Calculated properties

1. Ba2IrO4 (P2/m): PBEsol ΔHf -1.79 eV per atom
2. Ir2I5Br (Cm): optPBE-vdW ΔHf -0.48 eV per atom